DFT results

PBE+U gives K₃Li₂VF₉ (Amm2) an E_form of -2.98 eV atom⁻¹.

PET-OMAD-S (machine-learned potential) gives In₃Sn (Cmmm) (remark: doubtful: it relaxed to a cell whose proportions differ from the given one's by over 8%) an E_form of 0.00 eV atom⁻¹.

PET-OMat-S (machine-learned potential) predicts that A15 Ta₃Sn has an E_form of -0.04 eV atom⁻¹.

PBE+U predicts that Sr3MnRhO6 (C2/c) has an E_form of -2.50 eV atom⁻¹.

PBE+U predicts that Sr₃Ni₂Ge₄O₁₄ (C2) has an E_form of -2.27 eV atom⁻¹.

SevenNet-l3i5 (machine-learned potential) gives MgPtZn (Imma) an E_form of -0.67 eV atom⁻¹.

vdW-DF-cx gives SnZnO2 (P3m1) an E_form of -1.35 eV atom⁻¹.

DFT (LDA) gives V₂S₅ (I4/mmm) (remark: doubtful: it includes the strain energy of another functional's geometry) an E_form of -0.42 eV atom⁻¹.